DFT results

At the MS2 level, AuCs2H5 in No. 107 (under biaxial strain of -1% in the (001) plane) shows a computed direct gap Eg,dir of 1.619 eV. At the DFT-PBEsol level, face-centered cubic Pt shows a D(E) averaged from about 0.2 eV below to about 0.2 eV above EF of 1.798 states/eV per atom, a mean Fermi speed of 4.258 10⁵ m/s, a G_Hill of 65.34 GPa, a Young's modulus (Voigt–Reuss–Hill average) of 182.1 GPa, a C11 of 350.9 GPa and a C12 of 251.4 GPa. In the lab, it shows a shear modulus of 61 GPa (fcc, commercial purity), a Young's modulus of 172 GPa (293 K), a C11 of 347 GPa (fcc) and a C12 of 250.7 GPa (single crystal, 300 K).